Simulation summary

compound	space group	case	method	remark	electron affinity (EA) [eV]
NaLiCl2	R-3m	(11-20) surface, 7.5 Å film	PBE+D3(BJ)	-	1.85
tetragonal BaCl₄Sr	P4/mmm	(101)-oriented surface, 16.3 Å thick film	PBEsol	-	2.01
monoclinic magnesium metagermanate	C2/m	(001)-oriented surface, 18.7 Å thick film	PBEsol	-	3.83
tetragonal Pb₅S₂Se₃	I4/mmm	(100)-oriented surface, 4.3 Å thick film	PBEsol	-	3.26
orthorhombic HZO	Pmmn	(010)-oriented surface, 5.4 Å thick film	r2SCAN	-	1.94
hexagonal AsKSn	P6₃mc	(101̄0)-oriented surface, 3.6 Å thick film	PBEsol	-	3.70
orthorhombic Al₄GaSb₅	Imm2	(010)-oriented surface, 10.9 Å thick film	LDA	-	4.41
magnesium fluoride	-	(100) slab, thickness ~9 Å, Cl replacing the outermost F atoms	LDA	-	4.44
monoclinic SSeSn	P2₁/m	2D slab, 2-layer stack	LDA	-	5.60
trigonal AlN₃ScY	P3m1	(112̄0)-oriented surface, 4.8 Å thick film	LDA	-	3.17
orthorhombic InN₃ScY	Imm2	(010)-oriented surface, 4.7 Å thick film	PBE	-	2.50
cubic CoCs₃F₆	Fm3̄m	(110)-oriented surface, 6.8 Å thick film	PBE	not the ground state	4.11